in-plane S diffusion along the coincidence interface between Cu(111) and Si-terminated 3C-SiC(111), 13:9 heterointerface supercell, azimuthal angle 13.9°, misfit strain of -1.4% and -1.4% accommodated in SiC | r2SCAN (remark: this method missed its lab check; an idealized interface; may depend on the cell's width) | activation energy in the easiest direction minus the bulk value 0.67 eV | segregation-corrected activation energy difference, Qgb + E_seg − Q_bulk (easiest direction) -0.72 eV
W diffusion along the Σ19 (116)[1-10] symmetric tilt grain boundary in bcc Mo | r2SCAN (remark: this method missed its lab check; may depend on the cell's width) | activation energy in the easiest direction minus the bulk value -3.17 eV | segregation-corrected activation energy difference, Qgb + E_seg − Q_bulk (easiest direction) -3.16 eV
Nb diffusion along the coincidence interface of Cu(111) with β-Si3N4(0001), matched at 9:1 surface cells, rotated by 0°, Si3N4 strained by -0.3% and -0.3% | RPBE (remark: the same calculation in r2SCAN missed its lab check; an idealized interface; may depend on the cell's width) | activation energy in the easiest direction minus the bulk value -0.68 eV | segregation-corrected activation energy difference, Qgb + E_seg − Q_bulk (easiest direction) -1.25 eV